| crystal | space group | case | functional | remark | result |
|---|---|---|---|---|---|
| ordered Na0.4Li1.6O | #139 | - | G0W0 from r²SCAN | - | computed excess of the least direct gap over the band gap by G0W0, before the exciton 0.00 eV |
| Ti2GaN | P63/mmc | dilute Cu solute | DFT-r2SCAN | - | heat of solution of Cu 0.35 eV; heat of solution of Cu at saturation 0.35 eV; change of volume by one atom of Cu -0.8 Å³; excess of the heat at saturation over that from the element 0.00 eV |
| Hf5TiC6 | #12 | (10-1) face | DFT-r2SCAN | - | work function 4.18 eV |
| Y3GeTe2 | #139 | (001) face | DFT-r2SCAN | - | surface energy 0.28 J/m2 |
| Ba3Si6O12N2 | #147 | - | r²SCAN0 | - | computed least direct gap 7.71 eV; density 4.23 g/cm³; energy above competing phases -14 meV/atom |
| CuAu I | - | (201) face | DFT-r2SCAN | perhaps lowered by a distortion | surface energy 1.26 J/m2 |
| Ti2SiTe6 | #162 | - | r²SCAN+rVV10 | - | volume 27.8 Å³/atom |
| TiTaAl2 | I4/mmm | - | r²SCAN, from the Fermi surface | - | mean plasma frequency 5.04 eV |